DFT results

compound  symmetry  method  electrical resistivity at 300 K [μΩ cm]
Pt$_{3}$CdIn$_{2}$  P6/mmm, No. 191  r²SCAN  11
La$_{2}$GeSe  P4/mmm, No. 123  GGA-PBEsol  30
RaNbO$_{3}$  Pm-3m, No. 221  r²SCAN  12
SrSnAs  P4/nmm, No. 129  GGA-PBEsol  42
Zr$_{6}$TcSb$_{2}$  P-62m, No. 189  GGA-PBEsol  151
Ba2Hg  I4/mmm  r²SCAN  39
Zr2NH  P3m1  GGA-PBEsol  18
LiNbB$_{4}$  P6/mmm, No. 191  r²SCAN  10
YCdSn  I4/mmm, No. 139  r²SCAN  18
Li$_{2}$PdH$_{2}$  I4/mmm, No. 139  r²SCAN  11
Ca3N  P-3m1  r²SCAN  9
LaAl$_{2}$Ge$_{2}$  P-3m1, No. 164  GGA-PBEsol  22
Pt$_{4}$SiH$_{2}$  P4/mmm, No. 123  GGA-PBEsol  5
LuAlC  Cmcm  r²SCAN  19
Zr$_{2}$N  P4$_{2}$/mnm, No. 136  GGA-PBEsol  23
YCu$_{2}$Si$_{2}$  I4/mmm, No. 139  GGA-PBEsol  9